Simulation summary

r²SCAN+rVV10 predicts that Cs3TlU2Te6 in C2/m has a μ_U of 2.26 μ_B. r²SCAN+rVV10 predicts that ordered Sr0.5Ca0.5MgCl4 in P2/m has a V/N of 25.2 Å³/atom.